Computed values

- fluorite CaF2, vacancy–F defect pair (V_Ca–F_i), charge -1, atom: F with 1 F at 1.43 Å and 3 Ca at 2.73 to 2.74 Å, bonded to the defect's own F: r2SCAN ΔSCF (remark: such values missed their lab check, which had only other elements) initial-state part of the F 1s shift (relative to the perfect crystal) 4.66 eV
- Si46N32C26H28 model of a-SiCN:H at 21 at% H, one Cl2 molecule, energetically preferred site in one glass model, centered 1.57 Å from the nearest atom of the unperturbed network, closest approach Cl–N at 2.03 Å: r2SCAN on r2SCAN+rVV10 geometries (remark: not checked against measurements; the glass is a bond-switching model; for the intact gas, which may also react with the glass; the gas is partly an ion, which semilocal DFT favours) solution energy (from the free gas, negative if bound) 2.09 eV